DFT results

- gas-phase dissociative ionization e⁻ + MoCpH → MoH⁺ + Cp + 2 e⁻: r2SCAN-D4//ωB97X-D3(BJ) (remark: not checked against measurements; a ground state's spin is unsure) 0 K thermochemical limit for the reaction 10.69 eV
- gas-phase dissociative electron attachment e⁻ + Hf(NH2)(NMe2)2 → Hf(NH2)(NMe2) + NMe2⁻: r2SCAN-D4//ωB97X-D3(BJ) (remark: not checked against measurements) 0 K thermochemical limit for the reaction 3.64 eV